Simulation summary

Ta2AlC (space group P63/mmc), Zn migration by the vacancy mechanism, on Al's site, paired with a vacancy of Al
functional: r2SCAN
local magnetic moment on Zn in the transition state: 0 μB
saddle-point relaxation volume: 0.9 Å³
shortest Zn-Ta interatomic distance at the saddle point: 2.82 Å
shortest Zn-Al interatomic distance at the saddle point: 3.00 Å